crystal; symmetry; functional; remark; volume [Å³ per atom]
LaFeGa5; #123; MACE-MPA-0 (machine-learned potential); not the ground state; 19